| Crystal | Case | Method | Remark | Result |
|---|---|---|---|---|
| a (001) superlattice of rutile TiO2 and GeO2 | 7 and 1 cation planes in turn, stress-free, space group C2/m, the ideal rutile cell's axes a ≤ b | r²SCAN+rVV10 | this method missed its lab check; undoped rutile TiO2 comes out much too soft | soft-mode wavenumber along a 69 cm-1; soft-mode frequency along the b axis 69 cm-1; ω_soft (E ∥ c) 102 cm-1; soft-mode fraction of the ionic dielectric constant along a 0.23; ratio of the soft-mode dielectric strength to the ionic permittivity along b 0.23; Δε_soft/ε_ion along c 0.19 |
| Si(001)-(2×1):H at an in-plane strain of +3.0% | reaction Si2H6(g) + H* → SiH3* + SiH4(g) (exchange with a surface group; the molecule's Si atom gives one of its own H atoms to the leaving group, and takes the surface's) at a surface Si atom, A = 2.51 nm² per surface cell | r²SCAN+rVV10 | - | zero-point energy correction to the activation energy from the adsorbed state -0.05 eV; ZPE(TS) − ZPE(separated reactants) -0.01 eV; zero-point correction to E_ads before reaction 0.04 eV; zero-point correction to ΔE_rxn, from the separated reactants to the separated products -0.01 eV |